Calculated properties

Calculations on a substitutional cobalt impurity at the silicon site in zinc-blende GeSi (space group F-43m, No. 216) (modeled as ordered, uncharged defect, 1 unpaired e⁻) with HSE06 (partly with r2SCAN force constants) + T-matrix (remark: not checked against measurements; leaves out scattering by the defect's spin or reorientation; rough, as its electronic state depends on the k-points; the real, disordered material conducts heat much less well) yield a frequency of the lowest phonon-scattering resonance, sharp or broad, determined from scattering phase shifts of 1.9 THz.

With HISS + one-dimensional multiphonon theory with HSE06 coupling, we obtain for P on Se's site in zinc-blende ZnSe (space group F-43m) (net spin 1 μB at charge 0 and 0 μB at charge -1) (remark: from an extrapolated curve; near or past the s-wave limit, so it only shows fast capture; such values missed their lab check badly, and real capture can be far faster) a direct NMP hole capture cross section, 300 K, charge state -1 of 7.8e-13 cm².

Calculations on the tantalum–carbon complex (Ta_Hf–C_O) in monoclinic hafnium oxide (space group P2_1/c, No. 14) (charge -2, spin 1/2, on the O site with 4 Hf at a mean 2.20 Å, about C1 symmetry, nucleus: Hf with 7 O at 2.05 to 2.27 Å, 3.4 Å from the atom with the most spin) with HSE06 yield a spin density integrated over the atom's Voronoi cell of 0.009 electrons and a d-projected spin magnetization within the atom's PAW sphere of 0.008 electrons.

With r2SCAN+rVV10, we obtain for the band of the antisymmetric deformation of CH3 bonded to C (2 modes per cell) at the reacting site after the step O-MoCl4* + BEt3 → O-MoEtCl3* + BEt2Cl (earlier: MoCl5 binds at O-H and loses Cl as HCl) on OH-terminated α-cristobalite SiO2(101) with 4.9 single Si-OH groups per nm² (1.6 nm² surface cell) (remark: such values missed their lab check in r2SCAN+rVV10; the product may have lower forms) a harmonic band position averaged over modes with intensities as weights of 1466 cm^-1 and a harmonic frequency with H replaced by D of 1061 cm^-1.

With harmonic transition-state theory on optB88-vdW//rev-vdW-DF2, we obtain for the reaction Ru(C2H5)Cp(CO)2* + O* → Ru(C2H4)Cp(CO)2* + OH* on Ru(0001) (remark: the same calculation in rev-vdW-DF2 missed its lab check on barriers; a ligand is bound by another atom than usual; an adsorbate's ring lies on the surface, and has nearly left its metal) a log10 kb (s⁻¹ per site, unit coverages) at 300 °C of -8.6.

With PBEsol, we obtain for the band of the O-H stretch of OH bonded to Ga (one mode per cell) at the reacting site before the step O-H* + AlMe3 → O-AlMe2* + CH4 on InGaZnO4 (amorphous, surface OH: 6.9 nm⁻²) (1.2 nm² surface cell) (remark: one small patch, and a learned potential made the glass) a d_avg of the bonds involved in the stretching mode of 0.971 Å.

With PBEsol, we obtain for a supported Cu_2 cluster on θ-TaN(0001) terminated by a complete NH layer at the next N positions (lowest-energy geometry found, no chemical reaction with the support) (remark: the same calculation in r2SCAN+rVV10 missed its lab check; an idealized termination) an energy released per atom when isolated adatoms aggregate into the cluster (positive if exothermic) of 0.07 eV and a detachment energy of one atom to an isolated adatom of 0.14 eV.

Calculations on the recoil ejection of H from the surface of surface obtained by adding 3.4 HF units per nm² to clean Si(100) with p(2×2) dimer buckling (H recoil perpendicular to and away from the surface, site 0.08 Å below the outermost atom, 1 H–Si surface bond, cell area 1.18 nm², 0 K) with r2SCAN (remark: this method missed its lab check on differences between elements' cohesive energies) yield an energy cost of removing a neutral hydrogen atom with all atomic positions fixed of 3.49 eV.

Calculations on vacancy-assisted potassium migration in TiC (titanium carbide) (space group Fm-3m, No. 225) (occupying the Ti lattice site, associated with a missing Ti atom) with PBEsol on r2SCAN geometries (remark: not checked against measurements) yield a solute–vacancy binding energy (positive = attractive) of 4.33 eV.

Calculations on a 2-atom Mn cluster on bare InP(110) (lowest form found, unreacted with the surface) with rev-vdW-DF2 (remark: the same calculation in r2SCAN+rVV10 missed its lab check; an atom lies within the surface; the intact adatom is only metastable; a much lower form may have been missed; rests on an intact structure that is metastable against reacting with the surface; the heaped form may be barely stable, or a saddle) yield an energy released per atom when isolated adatoms aggregate into the cluster (positive if exothermic) of 0.34 eV and a detachment energy of one atom to an isolated adatom of 0.69 eV.

Calculations on the reaction Al(Me-amd)Cl* → AlCl* + Me-amd* on Al/Cu-terminated η2-CuAl(001) (axes b < c < a) (Me-amd: N,N'-dimethylacetamidinate) with harmonic transition-state theory on RPBE//rev-vdW-DF2 (remark: the saddle has no imaginary mode on a rigid slab) yield a log10 of the rate constant of the forward reaction in s⁻¹ at 200 °C of 5.9, a log10 of the rate constant of the forward reaction in s⁻¹ at 300 °C of 7.3, a log10 of the rate constant of the forward reaction in s⁻¹ at 400 °C of 8.3 and a log10 kb (s⁻¹ per site, unit coverages) at 300 °C of 8.1.

Calculations on a ferroelectric Pca2_1 HfO2(001) film sandwiched between W(110) electrodes under short-circuit conditions (8 cation planes thick, bcc W strained to fit the film, abrupt single-domain model, polarization counted from cubic fluorite, with 1/2 O added and 1/2 H added for each outermost cation at its top interface, polarized away from the top interface, planes counted from the interface that the polarization points away from) with r2SCAN+rVV10 (remark: not checked against measurements) yield an average cation Bader charge in cation layer 1 of 2.61 e, an average cation Bader charge in cation layer 2 of 2.65 e, an average cation Bader charge in cation layer 3 of 2.65 e, an average cation Bader charge in cation layer 4 of 2.65 e, an average cation Bader charge in cation layer 5 of 2.66 e and an average cation Bader charge in cation layer 6 of 2.66 e.

With r2SCAN+rVV10, we obtain for one NH3 molecule in a-SiOₓ (x = 1.5, Si44O66 model) (at one cell's bottleneck, in a ring of 9 Si and 6 O atoms, centred 1.85 Å from the nearest atom of the undisturbed glass, closest contact H to O 1.90 Å, at the transition state) (remark: the glass is a bond-switching model; for the intact gas, which may also react with the glass) a 7th highest harmonic frequency of the guest (host atoms fixed) of 470 cm^-1, a 8th highest harmonic frequency of the guest (host atoms fixed) of 450 cm^-1, a 9th highest harmonic frequency of the guest (host atoms fixed) of 320 cm^-1, a 10th highest harmonic frequency of the guest (host atoms fixed) of 240 cm^-1 and a 11th highest harmonic frequency of the guest (host atoms fixed) of 160 cm^-1.

Calculations on a substitutional iridium impurity at the carbon site in V2AlC (vanadium aluminum carbide) (space group P6_3/mmc, No. 194) with r2SCAN (remark: not checked against measurements) yield a defect formation energy of dissolved Ir, carbon chemical potential from diamond, Ir from its bulk of 5.43 eV.

With LDA, we obtain for wurtzite AlN with Zn on 16.7% of the cation sites and Zr on 16.7% of the cation sites ((0001) film at -3% biaxial strain, one quasi-random Al32Zn8Zr8N48 cell, lowest unconstrained path found for polarization reversal in 48 formula units) (remark: not checked against measurements) an energy barrier for polarization reversal of 64.4 meV per formula unit.

Calculations on an O atom (neighbours Zn at 1.99 Å (which has 4 O), In at 2.15 Å (5 O), In at 2.15 Å (5 O), In at 2.17 Å (6 O); 2.56 Å from the defect) at an O vacancy (charge 0; the missing O was bonded to 4 In; nearest metals In at 1.8 Å, In at 2.1 Å, In at 2.4 Å, In at 2.6 Å and In at 3.8 Å) in non-crystalline In–Ga–Zn oxide with [In]:[Ga]:[Zn] = 3:1:1 with r2SCAN with half a core hole (remark: such values missed their lab check; a learned potential made the glass) yield a change in oxygen K-edge X-ray absorption onset energy from that of the same atom without the defect of -0.74 eV and a centre-of-gravity shift of the O K-edge absorption spectrum with respect to the same atom in the defect-free cell of -0.31 eV.